- Y4SnTe4 in C2/m, monoclinic, (010)-oriented surface, thickness t = 8.6 Å: SCAN+rVV10 (remark: doubtful: it includes the strain energy of another functional's geometry) E_surf 0.89 J/m2
- VCr8 in I4/mmm, tetragonal, (100)-oriented surface, thickness t = 17.0 Å: r²SCAN+rVV10 (remark: doubtful: it includes the strain energy of another functional's geometry) E_surf 4.43 J/m2
- SrMgCu2Ga2 in P-3m1, (11-20) surface, 6.4 Å film: PBEsol E_surf 1.07 J/m2
- HfNiSi2 in P4/nmm, tetragonal, (100)-oriented surface, thickness t = 7.3 Å: HSE06 (remark: doubtful: it includes the strain energy of another functional's geometry) E_surf 2.02 J/m2
- IrZn2Ge in P6_3/mmc, hexagonal, (0001)-oriented surface, thickness t = 8.2 Å: r²SCAN+rVV10 (remark: doubtful: it includes the strain energy of another functional's geometry) E_surf 1.40 J/m2
- BaHg2 in Imma, orthorhombic, (110)-oriented surface, thickness t = 8.6 Å: PBEsol E_surf 0.62 J/m2
- Ag2HgSiSe3Te in Cm, monoclinic, (010)-oriented surface, thickness t = 4.2 Å: mBEEF (remark: doubtful: it includes the strain energy of another functional's geometry) E_surf 0.21 J/m2
- CdAlSbS in R3m, rhombohedral, (11-20)-oriented surface, thickness t = 4.3 Å: r2SCAN E_surf 0.41 J/m2
- HfZrBi in Pnma, orthorhombic, (001)-oriented surface, thickness t = 14.2 Å: HISS+SOC (remark: doubtful: it includes the strain energy of another functional's geometry) E_surf 1.54 J/m2
- Ba2PtSi in Amm2, orthorhombic, (010)-oriented surface, thickness t = 10.1 Å: r2SCAN E_surf 0.65 J/m2
- Sn3Se4 in C2/m, monoclinic, (001)-oriented surface, thickness t = 6.2 Å: vdW-DF2 (remark: doubtful: it includes the strain energy of another functional's geometry) E_surf 0.43 J/m2
- Zr2TiGa2 in P4/mbm, tetragonal, (101)-oriented surface, thickness t = 6.6 Å: r2SCAN (remark: doubtful) E_surf 2.06 J/m2
- Hf10Ga6N in P-31m, (10-11) surface, 8.7 Å film: HSE06 (remark: doubtful: it includes the strain energy of another functional's geometry) E_surf 2.08 J/m2
- Zr6Mn7 in R-3m, rhombohedral, (10-11)-oriented surface, thickness t = 4.2 Å: MACE-MPA-0 (machine-learned potential) E_surf 1.96 J/m2
- Hf4CN in I4_1md, tetragonal, (100)-oriented surface, thickness t = 11.3 Å: PET-OMat-S (machine-learned potential) E_surf 1.93 J/m2
- BiSeI in Pnma, orthorhombic, (010)-oriented surface, thickness t = 8.5 Å: PET-MAD-S 1.6 (machine-learned potential) E_surf 0.26 J/m2